DFT results

| Compound | Case | Functional | Remark | Direct nonradiative multiphonon hole capture cross section at T = 300 K, initial charge state +1 [cm²] | Direct nonradiative multiphonon hole capture cross section at T = 150 K, initial charge state +1 [cm²] | Direct nonradiative multiphonon hole capture cross section at T = 450 K, initial charge state +1 [cm²] | Direct multiphonon rate coefficient for hole capture at T = 300 K into the defect with initial charge q = +1 [cm³/s] | Ea(σp) near 300 K, q = +1 before capture [eV] |
|---|---|---|---|---|---|---|---|---|
| m-HfO2 | Zr–La defect pair (ZrHf–LaHf), total spin moment of 3 μB in the +2 charge state and 2 μB in the +1 charge state | HSE06 + one-dimensional multiphonon theory | the host also self-traps holes; from an extrapolated curve; such values missed their lab check badly, and real capture can be far faster | 3.6e-19 | 1.9e-21 | 4e-18 | 2.4e-12 | 0.17 |